Simulation summary

r2SCAN with HSE06 band edges predicts that the point defect Co_Ge in post-titanite CaGe2O5 (4e site (0, 0, 0.25)) has a no. of unpaired electrons for defect charge +1 of 2, a no. of unpaired electrons for defect charge 0 of 1, a no. of unpaired electrons for defect charge -1 of 0.00 and a no. of unpaired electrons for defect charge -2 of 3.
r2SCAN with HSE06 band edges predicts that the point defect N_Se in MgBeSe2 in I-42d (remark: further charges may be stable) has a no. of unpaired electrons for defect charge 0 of 1 and a no. of unpaired electrons for defect charge -1 of 0.00.
r2SCAN+rVV10 with HSE06 band edges gives the point defect V_In in ZnIn2TeSe3 in P1 (1a (0.49, 0.52, 0.0)) (remark: further charges may be stable) a no. of unpaired electrons for defect charge +2 of 1, a no. of unpaired electrons for defect charge +1 of 0.00, a no. of unpaired electrons for defect charge -2 of 1 and a no. of unpaired electrons for defect charge -3 of 0.00.
r2SCAN+rVV10 with HSE06 band edges predicts that In vacancy in Cu2InAlTe4 in I-42m (remark: further charges may be stable) has a no. of unpaired electrons for defect charge 0 of 1, a no. of unpaired electrons for defect charge -2 of 1 and a no. of unpaired electrons for defect charge -3 of 0.00.
r2SCAN with HSE06 band edges predicts that the point defect F_O in Ba2LaNbO6 in C2/m (Wyckoff 4i, at 0.27 0 0.2 in direct coordinates) (remark: further charges may be stable) has a no. of unpaired electrons for defect charge +1 of 0.00 and a no. of unpaired electrons for defect charge 0 of 1.
r2SCAN with HSE06 band edges gives As on Ge's site in β-Ge3N4 in P63/m a no. of unpaired electrons for defect charge +1 of 0.00, a no. of unpaired electrons for defect charge 0 of 1 and a no. of unpaired electrons for defect charge -1 of 0.00.
r2SCAN with HSE06 band edges predicts that a vanadium-for-Mg substitution in ordered Mg0.5Cd0.25Zn0.25O in I-42m (remark: further charges may be stable) has a no. of unpaired electrons for defect charge +3 of 0.00, a no. of unpaired electrons for defect charge +2 of 1 and a no. of unpaired electrons for defect charge +1 of 2.
r2SCAN with HSE06 band edges gives the point defect F_Se in CuBSeS in Cc a no. of unpaired electrons for defect charge +1 of 0.00, a no. of unpaired electrons for defect charge 0 of 1 and a no. of unpaired electrons for defect charge -1 of 0.00.
r2SCAN with HSE06 band edges gives Mg vacancy in Mg2V2O7 in P-1 (site 2i at 0.01 0.29 0.08) (remark: further charges may be stable) a no. of unpaired electrons for defect charge +4 of 2, a no. of unpaired electrons for defect charge +2 of 2, a no. of unpaired electrons for defect charge +1 of 1 and a no. of unpaired electrons for defect charge -2 of 0.00.
r2SCAN with HSE06 band edges predicts that Mg vacancy in MgZn3S4 in I-42m (remark: further charges may be stable) has a no. of unpaired electrons for defect charge +3 of 1, a no. of unpaired electrons for defect charge +2 of 0.00, a no. of unpaired electrons for defect charge -1 of 1 and a no. of unpaired electrons for defect charge -2 of 0.00.
r2SCAN with HSE06 band edges gives the point defect V_O in YCuOSe in P4/nmm (remark: further charges may be stable) a no. of unpaired electrons for defect charge +2 of 0.00, a no. of unpaired electrons for defect charge +1 of 1 and a no. of unpaired electrons for defect charge 0 of 0.00.
r2SCAN with HSE06 band edges gives interstitial N in 3C-SiC in F-43m a no. of unpaired electrons for defect charge +2 of 1, a no. of unpaired electrons for defect charge 0 of 1 and a no. of unpaired electrons for defect charge -1 of 0.00.
r2SCAN with HSE06 band edges gives Al vacancy in GaAlO3 in R32 a no. of unpaired electrons for defect charge -2 of 1 and a no. of unpaired electrons for defect charge -3 of 0.00.
r2SCAN+rVV10 with HSE06 band edges gives the point defect V_Zn in ZnIn2Te3Se in P1 (remark: further charges may be stable) a no. of unpaired electrons for defect charge 0 of 2, a no. of unpaired electrons for defect charge -1 of 1 and a no. of unpaired electrons for defect charge -2 of 0.00.
r2SCAN with HSE06 band edges gives the point defect V_N in Ba4B2ON4 in Cmce (remark: further charges may be stable) a no. of unpaired electrons for defect charge +1 of 0.00, a no. of unpaired electrons for defect charge 0 of 1, a no. of unpaired electrons for defect charge -1 of 2 and a no. of unpaired electrons for defect charge -2 of 1.
r2SCAN+rVV10 with HSE06 band edges predicts that the point defect F_S in BaS3 in P-421m (4e site (0.18, 0.68, 0.48)) has a no. of unpaired electrons for defect charge +1 of 0.00, a no. of unpaired electrons for defect charge 0 of 1 and a no. of unpaired electrons for defect charge -1 of 0.00.